- tantalum disulfide (TaS<sub>2</sub>), isolated sheet, parallel-stacked bilayer with S directly above non-interfacial S: PBE+D3(BJ) density of states within about 0.2 eV of the Fermi level 0.488 states/eV per atom, binding energy of the two layers 0.558 J/m²